Computed values

In$_{2}$AlAs$_{2}$Sb (Cm) by optB86b-vdW (remark: doubtful: it includes the strain energy of another functional's geometry) → heat of formation -0.20 eV per atom
Zr2Ir6B (Fm-3m) by MACE-MPA-0 (machine-learned potential) → heat of formation -0.81 eV per atom
CuGaGe (F$\bar{4}$3m) by r2SCAN+SOC (remark: doubtful: it includes the strain energy of another functional's geometry) → heat of formation 0.03 eV per atom
MoGe$_{2}$ (P6$_{2}$22) by TM (remark: doubtful: it includes the strain energy of another functional's geometry) → heat of formation -0.30 eV per atom
CsKSiH$_{6}$ (F$\bar{4}$3m) by PET-OMat-S (machine-learned potential) → heat of formation -0.20 eV per atom
V$_{7}$Ru$_{5}$ (Cmmm) by PET-MAD-S 1.6 (machine-learned potential) → heat of formation -0.36 eV per atom
Pb$_{4}$SO$_{7}$ (R3) by PBEsol → heat of formation -0.69 eV per atom [measured: Pb4SO7 (phase not stated): formation enthalpy = -403 kcal/mol (298 K)]
Sn3Pt2S10 (C2/m), sheet, 1 layer by r2SCAN+D3(BJ) → heat of formation -0.50 eV per atom
BaGa (I4/mmm) by HSE06 (remark: doubtful: it includes the strain energy of another functional's geometry) → heat of formation -0.39 eV per atom
Hf$_{6}$PtP$_{2}$ (P$\bar{6}$2m) by OFR2 (remark: doubtful: it includes the strain energy of another functional's geometry) → heat of formation -0.89 eV per atom
Y2CBrCl (P1) by r2SCAN+D3(BJ) → heat of formation -1.81 eV per atom
Y$_{4}$CBiSb (Cmcm) by MACE-MPA-0 (machine-learned potential) → heat of formation -0.77 eV per atom
Mn$_{2}$CoPd$_{8}$ (C2/m) by MACE-MPA-0 (machine-learned potential) → heat of formation -0.15 eV per atom
TaMo$_{3}$Ge$_{4}$Si$_{4}$ (Pm) by r2SCAN+D3(BJ)-ATM → heat of formation -0.30 eV per atom
TiAuAl (P$\bar{6}$m2) by LDA (remark: doubtful: it includes the strain energy of another functional's geometry) → heat of formation -0.50 eV per atom
Cu$_{2}$HgSiS$_{4}$ (I$\bar{4}$2m) by PBEsol → heat of formation -0.44 eV per atom
HfIrGa$_{5}$ (P4/mmm) by SevenNet-l3i5 (machine-learned potential) (remark: doubtful: it relaxed to a cell whose proportions differ from the given one's by over 8%) → heat of formation -0.43 eV per atom
ordered ZrS$_{0.5}$Se$_{0.5}$Te (Pm) by rVV10 → heat of formation -1.17 eV per atom
BaAg$_{2}$SnTe$_{3}$Se (P1) by PBEsol+D3 (remark: doubtful: it includes the strain energy of another functional's geometry) → heat of formation -0.54 eV per atom
V$_{3}$CrMoAl (I4/mmm) by HSE06 → heat of formation 0.00 eV per atom
MoRu$_{3}$Al$_{2}$ (P4/mmm) by HSE06 (remark: doubtful: it includes the strain energy of another functional's geometry) → heat of formation -0.61 eV per atom
rock salt NpSb by PBEsol → heat of formation 0.06 eV per atom
Ti6SnGePt (P-6) by LAK (remark: doubtful: it includes the strain energy of another functional's geometry) → heat of formation -0.52 eV per atom
ordered Pd$_{4}$Te$_{0.5}$S$_{0.5}$ (P$\bar{4}$) by rev-vdW-DF2 → heat of formation -0.18 eV per atom